Simulation summary

| Crystal | Symmetry | Functional | Result |
|---|---|---|---|
| In₂Hf₆N | P-3m1 | DFT-r2SCAN | DOS at the Fermi level 0.62 per eV per atom |
| Hg2TeSe | R3m | r2SCAN+rVV10 | Hg 5d projected DOS at the Fermi level (states/eV per Hg atom) 0.003; Te 5s projected DOS at the Fermi level (states/eV per Te atom) 0.00; Te 5p projected DOS at the Fermi level (states/eV per Te atom) 0.051; Se 4p projected DOS at the Fermi level (states/eV per Se atom) 0.012 |
| ZnRu₂Ta | P4/mmm | DFT-r2SCAN | average net Bader charge per Ta atom 1.40 e; average net Bader charge per Ru atom -0.83 e; average net Bader charge per Zn atom 0.25 e |
| ErHo₂K₃Se₆ | C2/m | r2SCAN+rVV10 | E_f -2.05 eV per atom |